Calculated properties

## TaNbF8 (Cmmm)
HSE06+D3(BJ) results
V/N: 14 Å3/atom

## LaCu2Zn2 (I4/mmm, #139), +3% (110) biaxial strain, out-of-plane dimension fixed
PET-OMAD-S (machine-learned potential) results
remark: without LO-TO splitting
highest optical phonon frequency at Γ: 163 cm-1

## CaCl2-type platinum dioxide, -4.5% [001] uniaxial strain
SG4 results
remark: without LO-TO splitting
highest optical phonon frequency at Γ: 707 cm-1
observed: unstrained PtO2 (α, P-3m1): highest zone-centre phonon = 560 cm⁻¹ (Eg, highest of Raman-active modes only, Raman scattering)

## Pb3Hg5S6Se2 (P3m1), on the lattice of Cd3Hg5S6Se2
PET-OMat-S (machine-learned potential) results
lowest zone-center optical phonon frequency (negative if imaginary): -37.58 cm-1

## Mo3W2Ru (P4/mmm, #123)
DFT (PBEsol) results
V/N: 15 Å3/atom

## ZrAuGe2 (P4/mmm)
PET-MAD-S 1.6 (machine-learned potential) results
formation energy per atom: -0.4 eV per atom

## Ta3In (Cmmm, #65)
PET-OMat-S (machine-learned potential) results
E − E(P4/mmm): 22.72 meV atom⁻¹

## In4PBi2Sb (P-4m2)
MS-B86bl results
V/N: 35 Å3/atom